Simulation summary

With r2SCAN+rVV10, we obtain for a vacuum-separated ZrO2 (010) slab containing 6 cation planes and constructed from the non-centrosymmetric orthorhombic structure (space group Pca2_1) (polar axis c, with 1 HF taken up on each face per 27 Å² cell) (remark: not checked against measurements) a surface stress component parallel to the 5.08 Å lattice vector (positive = tensile) of -2.54 N/m, a surface stress τ transverse to the 5.08 Å unit-cell edge (τ > 0 tensile) of 0.64 N/m and an absolute shear surface stress along the 5.08 Å lattice vector of 0.01 N/m.